Simulation summary

MoCoNi2Si5 (Imm2), (100) surface, 7.6 Å film / MS1 (remark: doubtful: it includes the strain energy of another functional's geometry) / γ$_{surf}$ 1.64 J/m2
Ca$_2$SnS$_4$ (Pbam, No. 55), (100) surface, 14.1 Å film / hybrid DFT (HSE06) / γ$_{surf}$ 0.84 J/m2